Computed values

hexagonal GaN, Sn-vacancy pair (Sn_Ga–v_Ga), charge -1, spin 1/2, about C1 symmetry, nucleus: Ga with 4 N at 1.95 Å, 3.48 Å from the atom with the most spin by r²SCAN on HSE06 geometries (remark: the isotropic part lacks core polarization; in a test radical the isotropic part was over 25% off the all-electron value) => gallium-69 contact hyperfine constant -8.74 MHz, axial hyperfine coupling constant b of ⁶⁹Ga (with A∥ = a + 2b) 0.49 MHz